At the RPBE//rev-vdW-DF2 level, the reaction CH3CH* + O* → CH3C* + OH* on the Rh(100) surface (remark: not checked against measurements) shows a surface reaction energy ΔE, each adsorbate in its own cell of -0.91 eV.